Computed values

compound & space group & functional & calculated direct band gap [eV] \\
\hline
BiSbO2S & P21/c & r2SCAN+D4 & 1.66 \\